Formula, Symmetry, Case, Method, Result
LaIrO4, P21/c, "Co substituting for Ir, 1 in 4", vdW-DF-cx, density of states within about 0.4 eV of the Fermi level 0.735 states/eV per atom; spin polarisation near the Fermi level -13.21 %; net spin moment of the cell 1.552 μB; largest spin moment on one atom 1.338 μB
ordered BaMg0.5Cd0.5, P4/mmm, -, DFT (PBEsol), density of states within about 0.4 eV of the Fermi level 0.885 states/eV per atom; shear modulus (Hill average) 11.85 GPa; Young's modulus (Hill average) 29.78 GPa; highest zone-centre vibration of the computed cell 164.4 cm⁻¹; energy of mixing from BaMg and BaCd in the Pmma structure 6.006 meV/atom; Poisson's ratio (Hill average) 0.256
V2W, I4/mmm, -, hybrid DFT (HSE06), density of states within about 0.4 eV of the Fermi level 0.981 states/eV per atom
YAu2Si2, I4/mmm, "In substituting for Si, 1 in 10", TM, density of states within about 0.4 eV of the Fermi level 0.266 states/eV per atom